Calculated properties

- amorphous SiO2 with 2.1 OSiMe3 and 2.1 OH per nm², C atom (in C5H9N2, which has no bond to the surface; bonded to 3 H and N; C-N 1.46 Å) of reacted 1,3-dimethylimidazol-2-ylidene (turned into C5H9N2 (with H from the slab, with no bond to the surface)), coverage 0.69 per nm²: HSE06 ΔSCF on r2SCAN+rVV10 geometries (remark: not checked against measurements; one small patch, and a learned potential made the glass; the surface is metastable, as it has a lower form; other products may be lower) core-level C 1s binding-energy shift (relative to C bonded to 3 H and N in gaseous IMe) 0.03 eV
- amorphous indium gallium zinc oxide with an atomic ratio of In:Ga:Zn = 1:1:4, Zn atom (bonded to 4 O; 2.43 Å from the defect) at interstitial H (charge +1; as a hydroxyl; nearest metals Zn at 2.4 Å, In at 2.5 Å, Zn at 2.5 Å, In at 2.6 Å and Zn at 2.7 Å): LAK on r2SCAN geometries (remark: such values missed their lab check; a learned potential made the glass; includes a lasting rearrangement of the glass) ⁶⁷Zn quadrupole coupling constant (C_Q) 22.8 MHz
- the reaction (CH3)2NNH2* → N(CH3)2* + NH2* on Mo(110) precovered with 5.3 Br per nm², 1.12 nm² cell: harmonic transition-state theory on RPBE//rev-vdW-DF2 (remark: the layer rearranges into a higher form than its reference, and a lower one may exist; may be too fast, as any rise to the separated fragments isn't counted; the reactant is unbound in this method, so this means little) log10(kf/s⁻¹) at 200 °C 8.4, log10(kf/s⁻¹) at 300 °C 9.3, log10(kf/s⁻¹) at 400 °C 9.9
- amorphous In-Ga-Zn oxide (In:Ga:Zn = 1:2:1), H atom (of a hydroxyl; nearest O at 0.994 and 1.67 Å; its O has In at 2.20 Å (which has 5 O), In at 2.20 Å (6 O), Ga at 2.29 Å (5 O)) at interstitial H (charge -1; as a hydroxyl; nearest metals In at 2.6 Å, In at 2.6 Å, Ga at 2.7 Å, Ga at 2.8 Å and Ga at 3.0 Å): DFT (r2SCAN) (remark: such values missed their lab check, which had only other elements; a learned potential made the glass; metals trap two of the electrons, and in HSE06 such forms are almost never as stable as charge +1; includes a lasting rearrangement of the glass) quadrupolar coupling C_Q(²H) 0.205 MHz, electric field gradient asymmetry parameter 0.08
- HCN adsorbed on Al-terminated θ-CuAl2(001) precovered with 8.2 N per nm², 1.46 nm² cell: rev-vdW-DF2 (remark: the surface itself rearranges; the layer rearranges into a higher form than its reference, and a lower one may exist; the layer has a lower arrangement that the search missed; the search may have missed a lower arrangement of the layer; may include a further rebuilding of the surface) shortest C-Al distance (adsorbate C, surface Al) 1.97 Å, shortest N-Al distance (adsorbate N, surface Al) 1.86 Å, C–H bond length in the adsorbate 1.11 Å, C–N bond length in the adsorbate 1.32 Å
- elementary step CCC* → C2* + C* on RuAl(110) with mixed Al/Ru termination: r2SCAN+rVV10//rev-vdW-DF2 (remark: the same calculation in rev-vdW-DF2 missed its lab check; the slab's lower magnetic state isn't used) reaction barrier measured from the adsorbed reactant 1.02 eV
- Co(acac)2 adsorbed on Co/Si-terminated CoSi(100) precovered with 3.8 I per nm², 1.56 nm² cell, acac: acetylacetonate: r2SCAN+rVV10//rev-vdW-DF2 (remark: the same calculation in rev-vdW-DF2 missed its lab check on clean surfaces; the energy of spin polarization is rev-vdW-DF2's; a pose with a barely broken bond is lower; an adsorbed state may be short-lived; the search may have missed a lower arrangement of the layer; the slab's lower magnetic state isn't used; may be bound too weakly, as this method favours another spin) adsorption energy (negative values indicate binding) -2.02 eV, adsorption energy relative to that on the clean surface (positive = destabilized) 0.79 eV
- stibnite Sb2S3 (Pnma), Na on Sb's site, on the 4c site with 6 S neighbours at a mean 2.84 Å, with the pure elements as reservoirs: r2SCAN+rVV10 with HSE06 band edges (remark: a lower state may be missing; not checked against measurements) formation energy with the Fermi level at midgap -1.58 eV, equilibrium charge state for a mid-gap Fermi level -2 e
- (111) face of bare nickel, ordered monolayer of the phosphonic acid C18H39O3P (R-PO(OH)2 → RPO3H* + ½ H2, R = octadecyl), Γ = 4.81 molecules nm⁻², 1/cell: optB88-vdW on rev-vdW-DF2 geometries (remark: not checked against measurements; noisy by about 0.05 eV) work function of the bare surface 5.39 eV
- clean c(4×4)β-reconstructed AlAs(001) surface, reaction SiH4(g) → SiH3* + H* (dissociative adsorption) at the two atoms of one dimer (bare As and bare As), dimer in the middle of its block, 1.28 nm² surface cell: HSE06-D3(BJ)//r2SCAN+rVV10 (remark: its k-points omit Γ, so the gap may be too wide) computed thin-slab Eg including surface states prior to reaction 1.63 eV, vacuum-aligned highest occupied eigenvalue of the initial slab -5.55 eV, lowest unoccupied orbital energy of the unreacted slab on the vacuum scale -3.92 eV, computed thin-slab band gap including surface states at the transition state 1.52 eV
- monoclinic HfO2 (P21/c), Ba on Hf's site next to a vacancy of O, charge -1, spin 1/2, on the O site with 3 Hf at a mean 2.08 Å, about C1 symmetry, nucleus: O with 4 Hf at 2.07 to 2.25 Å, 5.52 Å from the atom with the most spin: DD-PBE0 on HSE06 geometries isotropic hyperfine parameter a for ¹⁷O -8.31 MHz, ¹⁷O dipolar hyperfine coupling T (A∥ = a_iso + 2T) -1.38 MHz, site spin magnetisation (Voronoi-cell integration) 0.010 electrons
- (110) surface of silicon with every outermost atom terminated by a single fluorine atom, etch step (*Si)(*SiF)SiF2 + F2(g) → (*Si)SiF3 + *SiF2 (F2 breaking the Si-Si chain bond; once the site has reacted with 1 F2), supercell cross-section 1.25 nm²: RPBE//r2SCAN+rVV10 (remark: not checked against measurements) reactant adsorption energy (negative if bound) 0.09 eV, net energy change from non-interacting reactants to product at the preferred site among those tested -6.42 eV
- an O vacancy near the interface of amorphous HfO2 on monolayer MoS2, 3.1 Å into the amorphous HfO2 from interface 1, total charge 0, reaction: the O vacancy + H2 → 2 H on its cations: r2SCAN+rVV10 (remark: one path at one site in one model; the start was held apart, and is no minimum; the H2 is bound to the site; a doubtful saddle; no saddle lies above both ends; only H's modes are counted; not checked against measurements) ΔZPE of the forward barrier for H 0.000 eV, zero-point correction to the forward migration or reaction barrier for ²H 0.000 eV, ΔZPE‡_rev (H) -0.024 eV, ΔE_ZPE,rev (D) -0.017 eV, reaction ZPE change, products minus reactants, with ¹H 0.024 eV, difference in zero-point energy between products and reactants, with deuterium 0.017 eV
- TaSi2 (P6222), free-standing 0.78 nm thick (10-10) film, 11 atomic layers, both faces Si-terminated and cut 0.66 Å above the next Si layer: DFT (r2SCAN) separation of atomic planes 1 and 2 from the top after relaxation 0.452 Å, separation of atomic planes 2 and 3 from the top after relaxation 0.726 Å, separation of atomic planes 3 and 4 from the top after relaxation 0.709 Å
- cubic Y₂O₃ (Ia3̄), Bi on the Y site (Bi(Y)), charge +2, on the Y site with 6 O at 2.28 Å, atom: O with 1 Bi at 2.14 Å and 3 Y at 2.32 to 2.42 Å, 2.1 Å from the defect: r2SCAN ΔSCF (remark: such values missed their lab check) binding-energy shift of the O 1s photoemission peak from its position in the defect-free material 1.17 eV, initial-state contribution to the O 1s core-level shift relative to the perfect crystal 1.55 eV, final-state contribution to the O 1s core-level shift relative to the perfect crystal -0.38 eV
- 4H-SiC (P6₃mc), C-Al pair (C(Si)–Al(Si)), 4H polytype, charge -1, on the Si site with 4 C at 1.88 to 1.89 Å, atom: C with 4 C at 1.63 to 1.69 Å, part of the defect: HSE06 ΔSCF on r2SCAN geometries (remark: such values missed their lab check) C 1s core-level binding energy shift relative to the average over C sites in the perfect crystal 3.00 eV